Simulation summary

When a (100)-oriented surface of calcium rhodium gallium germanide (CaRh2GaGe) (I4mm) (slab thickness = 8.3 Å) is calculated with MACE-MPA-0 (machine-learned potential), the surface energy γ is 1.3 J m⁻².

We ran EAM (force field) on a (10-10)-oriented surface of Pt-Pd compound Pt2Pd7 (P-62m) (slab thickness = 13.1 Å) and found that its surface energy γ is 1.9 J m⁻².

We ran HSEsol on a (11-20)-oriented surface of Mg-Zn-Ga compound MgZnGa (P-6m2) (slab thickness = 6.5 Å) (remark: doubtful: it includes the strain energy of another functional's geometry) and found that its surface energy γ is 0.9 J m⁻².

We ran LDA on a (100)-oriented surface of hafnium aluminum phosphide (Hf4AlP) (I422) (slab thickness = 9.8 Å) (remark: doubtful: it includes the strain energy of another functional's geometry) and found that its surface energy γ is 2.7 J m⁻².

We ran SevenNet-0 (machine-learned potential) on a (11-20)-oriented surface of Ni3GeSi (P-6m2) (slab thickness = 7.6 Å) and found that its surface energy γ is 1.2 J m⁻².

When a (101)-oriented surface of Sr-Pd-Ga compound Sr2PdGa10 (I4/mmm) (slab thickness = 4.3 Å) is calculated with r2SCAN, the surface energy γ is 0.9 J m⁻².

We ran SG4 on a (11-20)-oriented surface of Ba-Sr-Mg-In compound BaSr2Mg2In2 (R-3m) (slab thickness = 10.4 Å) (remark: doubtful: it includes the strain energy of another functional's geometry) and found that its surface energy γ is 0.7 J m⁻².

When a (11-20)-oriented surface of tin mercury sulfide (SnHgS2) (P-3m1) (slab thickness = 3.6 Å) is calculated with rev-vdW-DF2, the surface energy γ is 0.3 J m⁻².